Mg2RhGe2 in P4/mbm was studied in r2SCAN meta-GGA, where its average imaginary part of the interband relative permittivity (800–2500 nm) equals 8.9. Within r2SCAN+U, Cu2MnO4 in I4_1/amd is found to have a V/N of 11.3 A^3/atom. Within r2SCAN + spin-orbit coupling, Co2AgZn9 in P4/mmm is found to have an orbital moment per Co atom (M ∥ c) of 0.077 μ_B, an orbital moment per Ag atom (M ∥ c) of 0.001 μ_B, a cobalt orbital moment m_orb for S ∥ a of 0.072 μ_B and a silver orbital moment m_orb for S ∥ a of 0.003 μ_B. Within r2SCAN+U, Zn2TiWO6 in R3 is found to have a m_e* in the ab plane of 2.0 m_e and an electron m* (∥ c) of 2.6 m_e.